DFT results

polar orthorhombic (Pca21) HfO2 with Sr on 3.12% of the cation sites, compensating vacancies on 1.56% of the O sites and uncompensated vacancies on 3.12% of the O sites (stress-free, one quasi-random Hf31SrO61 cell, single domain, axis 1 the long one and 3 along the polarization as counted from fluorite) was studied in LDA (remark: not checked against measurements), where its piezoelectric constant e33 equals -1.65 C/m², its piezoelectric constant e31 equals -1.00 C/m², its piezoelectric constant e32 equals -1.33 C/m², its piezoelectric constant e15 equals -0.11 C/m² and its piezoelectric constant e24 equals 0.62 C/m².

Within HSE06, Pca2₁ ZrO2 with 6.25% Y on cation sites and 3.12% Cl on anion sites (stress-free, one quasi-random Zr30Y2O62Cl2 cell, single domain, axis 1 the long one and 3 along the polarization as counted from fluorite) (remark: not checked against measurements) is found to have a piezoelectric constant e33 of -1.86 C/m², a piezoelectric constant e31 of -2.29 C/m², a piezoelectric constant e32 of -2.09 C/m², a piezoelectric constant e15 of -0.37 C/m² and a piezoelectric constant e24 of 0.56 C/m².

Sc,P-codoped polar orthorhombic Hf0.5Zr0.5O2 (Pca2₁) with 6.25% Sc and 6.25% P on the cation sites (stress-free, one quasi-random Hf14Zr14Sc2P2O64 cell, single domain, axis 1 the long one and 3 along the polarization as counted from fluorite) was studied in PBEsol (remark: not checked against measurements; linear only in small strains; functionals disagree widely), where its piezoelectric constant e33 equals -0.46 C/m².

Within PBEsol, Ca-substituted polar orthorhombic Hf0.75Zr0.25O2 with Ca on 6.25% of cation sites and 3.12% of the O sites vacant to compensate it (stress-free, one quasi-random Hf23Zr7Ca2O62 cell, single domain, axis 1 the long one and 3 along the polarization as counted from fluorite) (remark: not checked against measurements) is found to have a piezoelectric constant e33 of -1.12 C/m², a piezoelectric constant e31 of -1.00 C/m², a piezoelectric constant e32 of -1.40 C/m², a piezoelectric constant e15 of -0.16 C/m² and a piezoelectric constant e24 of 0.60 C/m².